First-principles data

## barium manganese fluoride (BaMnF₄) (Cmc2₁), Ni-on-Mn substitution, on 1 of 4 sublattice sites
HSE06 results
remark: not the ground state
a-axis length: 4.192 Å
b-axis lattice constant: 15.05 Å
lattice constant c: 6.019 Å
average nearest-neighbor distance at the 6-coordinate dopant site: 2.024 Å
change in cell volume per atom: -2.480 %

## CoNi2Cu (P4/mmm), (110) surface, 5.2 Å film
EAM (force field) results
specific surface energy: 1.8 J/m^2

## Ga₆Al₂NP₇ (Pm), neutral vacant Ga site (site 6 of 6), supercell of 32 atoms
r2SCAN results
calculated width of the largest electronic gap close to E_F: 0.980 eV
calculated E_gap (HOMO-LUMO): 0.000 eV

## Fe₅Co₂Pd₂Ni (P4/mmm)
r2SCAN results
mean density of states in a window of roughly ±0.4 eV centred on E_F: 0.625 states/eV per atom
DOS spin polarization near E_F: -60.49 %
Voigt–Reuss–Hill shear modulus: 78.05 GPa
Young's modulus (Voigt–Reuss–Hill average): 204.6 GPa
elastic stiffness c11: 278.7 GPa
elastic stiffness c12: 96.72 GPa

## CsLiTeCl₆ (P312), (112̄0) surface, slab thickness = 6.6 Å
PBEsol results
EA: 5.0 eV

## PdAg₈ (I4/mmm), neutral vacant Ag site (next to 11 Ag and 1 Pd), supercell of 27 atoms
r2SCAN results
mean density of states in a window of roughly ±0.4 eV centred on E_F: 0.239 states/eV per atom

## MnPd₂O₆ (P3̄1m)
r2SCAN+rVV10 results
atomic volume: 11 Å^3/atom

## HfPdCu (I4mm)
LDA results
calculated VBM–CBM gap: 0.0 eV

## PtTeSe₄ (P1̄), two-dimensional structure, 2-layer
rVV10 results
EA: 4.8 eV

## LaRuNiGa₂ (P4/nmm), (1 0 0) surface, slab thickness = 8.7 Å
MACE-MPA-0 (machine-learned potential) results
specific surface energy: 1.2 J/m^2

## TaSi₇C₈ (Cm), neutral vacant Si site (site 6 of 7), supercell of 32 atoms
GFN1-xTB (tight binding) results
mean density of states in a window of roughly ±0.4 eV centred on E_F: 0.274 states/eV per atom

## Ta₃Ti₃In₂ (I4mm)
PET-OMAD-S (machine-learned potential) results
E_form: 0.0 eV per atom

## YPdZnGe₂ (I4̄m2), Si-on-Ge substitution, on 1 of 10 sublattice sites
r2SCAN+D3(BJ) results
energy of substitution: -0.3 eV

## RbKMn₂Cl₆ (Cmmm)
GW (G0W0@HSE06) results
calculated VBM–CBM gap: 5.0 eV

## Cu₃Sn, (001) slab, with a thickness of about 10 Å
optB88-vdW results
mean density of states in a window of roughly ±0.2 eV centred on E_F: 0.365 states/eV per atom

## PtSnTe (Pca2₁), (1 0 0) surface, slab thickness = 13.0 Å
BEEF-vdW results
remark: doubtful: it includes the strain energy of another functional's geometry
specific surface energy: 0.8 J/m^2